Computed values

| Crystal | Symmetry | Case | Functional | Remark | Result |
|---|---|---|---|---|---|
| NiSnTe4 | P2/m | point defect V_Te^{×} (next to 2 Ni), calculated in a cell of 24 atoms | DFT (PBEsol) | - | near-Fermi-level density of states (DOS, window half-width ≈ 0.4 eV) 0.515 states/eV per atom |
| Ir3Co5 | I4/mmm | point defect Fe_Co (next to 8 Co and 4 Ir), 1 of 20 replaced | r2SCAN meta-GGA | - | near-Fermi-level density of states (DOS, window half-width ≈ 0.4 eV) 1.014 states/eV per atom; spin polarisation near the Fermi level -38.73 %; net μ_spin per cell 50.07 μB; maximum atom-resolved spin moment 3.190 μB |
| Ru3NiAl6 | Amm2 | neutral Ru vacancy (next to 9 Al, 4 Ni and 1 Ru), 30-atom cell | r2SCAN+SOC | - | near-Fermi-level density of states (DOS, window half-width ≈ 0.4 eV) 0.274 states/eV per atom |
| MgFe4Rh5 | P4/mmm | (110) surface, 8.4 Å slab | DFT-LDA | - | magnetic moment 1.65 μ_B/atom |
| InGa6AlSb8 | P1 | neutral Sb vacancy (site 7 of 8), 32-atom cell, from the pure elements | HSE06 hybrid DFT | doubtful: it includes the strain energy of another functional's geometry | E_form 3.38 eV |
| BiSbAs2 | Pm | - | HSE06 hybrid DFT | - | near-Fermi-level density of states (DOS, window half-width ≈ 0.4 eV) 0.087 states/eV per atom |
| Ba2IrCu | R3m | - | r2SCAN meta-GGA | - | near-Fermi-level density of states (DOS, window half-width ≈ 0.4 eV) 0.647 states/eV per atom |
| In4Ga4As3Sb5 | P1 | point defect V_Ga^{×} (site 3 of 4), 32-site supercell, all Δμ = 0 relative to the elemental phases | r2SCAN+rVV10 | doubtful | E_form 2.36 eV |
| PbAt2 | R-3m | sheet, 3 layers | r2SCAN+rVV10 | - | calculated energy gap 2.07 eV |
| MgZn3S2Te2 | Pm | - | PBEsol+D3(BJ) | - | CBM effective mass 0.13 m₀ |
| LiNb2O4 | Pnnm | point defect V_Li^{×}, 28-site supercell, all Δμ = 0 relative to the elemental phases | DFT (PBEsol) | - | E_form 3.27 eV |
| LaPd5Ag2 | I4/mmm | - | DFT (PBEsol) | - | bulk elastic modulus 140 GPa |